Computed values

Crystal; Symmetry; System; Functional; E_vac − E_VBM [eV]
Ca2Hf7O16; R-3; (11-23) surface plane, 5 O termination above 3 O, from the bulk band edges; r2SCAN; 6.82
ZnGeAsP; Cc; (010) surface plane, ZnGeAsP termination above ZnGeAsP, from the bulk band edges; r2SCAN; 5.21